First-principles data

compound, space group, case, theory, remark, result
RbKCuP (rubidium potassium copper phosphide), "P21/m, monoclinic", -, HSE, -, mean K-site bond distance (CN = 7) 3.450 Å
MgBeSi2As4, I-4, -2% biaxial strain in the (001) plane, HSE, -, theoretical E_g (direct) 1.813 eV; orientationally averaged effective hole mass (harmonic average) 0.270 mₑ; elastic strain energy 6.483 meV per atom; mean biaxial stress (tension positive) -2.497 GPa
DyPd2Pb, Fm-3m, -, GGA-PBEsol, -, heat of formation -0.7 eV atom⁻¹
intermetallic Cu3IrAl8, "Pm-3m, cubic", -, r²SCAN+SOC, -, heat of formation -0.3 eV atom⁻¹
Fe2Sb3 (iron antimonide), "R-3c, rhombohedral", +1.5% isotropic strain within the (0001) plane, rVV10, "doubtful: the run may have ended in a false, metastable or unconverged electronic or spin state", MCA energy (positive for easy-axis anisotropy) 0.067 meV per atom; MAE density (easy axis if positive) 0.524 MJ/m³
HfVSe3Te, "Pm, monoclinic", using the HfTaSe3Te cell parameters, rVV10, -, total magnetic moment per atom 0.2 Bohr magnetons per atom
CsNaZnS2 (cesium sodium zinc sulfide), "C2/c, monoclinic", -1.5% strain applied along the [100] axis, GGA-PBEsol, -, electron effective mass 0.25 mₑ
Ca2LaTaO6 (calcium lanthanum tantalum oxide), "R-3, rhombohedral", -, DD-r²SCANH, -, theoretical band gap 6.2 eV
TiNi2Sb (titanium nickel antimonide), "Fm-3m, cubic", -, vdW-DF-C09, -, electronic density of states near the Fermi level (within about 0.2 eV) 0.532 states/eV per atom; Fermi-surface average of v_F 4.019 10⁵ m/s
Ba2ZnF6 (barium zinc fluoride), "I4/mmm, tetragonal", -2% isotropic strain within the (110) plane, GGA-PBEsol, -, volume per atom 15 Å³/atom
intermetallic Fe2PtPd4Ni5, "Pm, monoclinic", "biaxially strained by +2.25% in the (001) plane, cell otherwise fixed", GGA-PBEsol, -, mean nearest-neighbour distance 2.551 Å; d_min(Pd–first shell) 2.586 Å; maximum distance from Pd to its first-shell neighbors 2.795 Å
Au4Ag4Ge, I4/mmm, -, r²SCAN, -, bulk modulus K 119 GPa